First-principles data

When the (110) face of Hg₂InBi₅ (#8) is calculated with r²SCAN+rVV10, the surface energy is 0.42 J/m².
When the (011) face of Mg₁₁Mn₂O₁₃ (#71) is calculated with r²SCAN+U (remark: may be polar), the surface energy is 1.37 J/m².
We ran r2SCAN meta-GGA on the (013) face of Zr₂Co₂Zn (#71) and found that its surface energy is 2.01 J/m².
When the (031) face of CeFe₂H₆ (#65) is calculated with r2SCAN meta-GGA, the surface energy is 0.96 J/m².
We ran r2SCAN meta-GGA on the (110) surface of Zr8Bi (Cmcm) and found that its surface energy is 1.47 J/m².
We ran r2SCAN meta-GGA on the (001) surface of Sr2Cu6As5 (I4/mmm) and found that its surface energy is 0.70 J/m².
When the (110) face of NiAu₇ (#225) (spin polarization neglected) is calculated with r2SCAN meta-GGA, the surface energy is 1.09 J/m².
We ran r2SCAN meta-GGA on the (201) face of BaSiP₂ (#15) (remark: perhaps lowered by a distortion) and found that its surface energy is 0.67 J/m².
When the (213) face of SrSc₂F₈ (#121) is calculated with r2SCAN meta-GGA, the surface energy is 0.54 J/m².
When the (001) surface of Ta4MoFe (P4/mmm) is calculated with r2SCAN meta-GGA, the surface energy is 2.91 J/m².
When the (110) face of YCoNi (#74) is calculated with r2SCAN meta-GGA, the surface energy is 1.57 J/m².
We ran r2SCAN meta-GGA on the (011) face of LiLa₂NbO₆ (#14) and found that its surface energy is 0.89 J/m².